DFT results

Crystal & Symmetry & Case & Method & Remark & Result & observed \\
\hline
ZnHfN2 & I-42d & n-type conduction & HSE06 + SOC & - & Seebeck coefficient at 300 K (doping 1e+18 per cm³) -432 μV/K; Seebeck coefficient at 300 K (doping 1e+19 per cm³) -238 μV/K; Seebeck coefficient at 300 K (doping 1e+20 per cm³) -81 μV/K & - \\
Ba5Pt2O9 & P321 & 600 K & r2SCAN & - & lattice thermal conductivity 1.1 W/(m K); isotopically pure lattice thermal conductivity 1.1 W/(m K); lattice thermal conductivity in 100 nm grains 1.0 W/(m K); lattice thermal diffusivity 0.47 mm²/s; isochoric heat capacity 2.37 MJ/(m³ K); heat capacity weighted anharmonic linewidth percent of frequency 4.5 & - \\
SrMgIn3 & I-4m2 & - & r2SCAN & - & mean on site force constant (Sr) 38 N/m; mean on site force constant (Mg) 54 N/m; mean on site force constant (In) 78 N/m & - \\
SrCaB5O9Cl·H2O & P1 & - & r2SCAN & signs depend on the cell's orientation & piezoelectric stress coefficient (e31) -0.13 C/m²; piezoelectric stress coefficient (e32) -0.07 C/m²; piezoelectric stress coefficient (e33) 0.80 C/m²; piezoelectric stress coefficient (e34) 0.11 C/m²; piezoelectric stress coefficient (e35) -0.09 C/m²; piezoelectric stress coefficient (e36) -0.07 C/m² & - \\
Cu2C3N3H3I2 & Cmc21 & hole-type charge carriers & r²SCAN + SOC & The undoped crystal's own electrons and holes change the coefficient by 10 μV/K or more up to 10¹⁹ per cm³ at 900 K, and the second set's often at heavier doping and lower temperature too. Those values hang on the gap, and on giving electrons and holes the same relaxation time. r2SCAN usually makes a gap too narrow. HSE06 gives these bands a gap of 2.00 eV & Seebeck coefficient at 300 K (doping 1e+18 per cm³) 635 μV/K; Seebeck coefficient at 300 K (doping 1e+19 per cm³) 438 μV/K; Seebeck coefficient at 300 K (doping 1e+20 per cm³) 246 μV/K; Seebeck coefficient at 300 K (doping 1e+21 per cm³) 88 μV/K & - \\
high-temperature barium metasilicate & - & - & r2SCAN & - & electronic permittivity 2.84; ionic permittivity 9.42; refractive index 1.69; birefringence 0.005; reflectance below the gap 0.065; electronic polarisability 7.30 Å³ per formula unit & refractive index 1.67 \\
ZnGa2SiAs4 & I-42m & - & HSE06 + SOC & - & undoped Seebeck coefficient (a, 900 K) -441 μV/K; undoped Seebeck coefficient (c, 900 K) -291 μV/K & - \\
La2HfO5 & Cmcm & at 600 K & r2SCAN & - & frequency below which heat is carried (50%) 54 cm-1; frequency below which heat is carried (90%) 197 cm-1 & - \\